{"compound": "HfO2 with a four-coordinated vacancy next to titanium under Δμ(O) = −3.8 eV conditions", "method": "VASP (PBEsol, Makov-Payne)", "remark": "Fermi level 2 eV below the conduction edge", "formation energy [eV]": 1.32}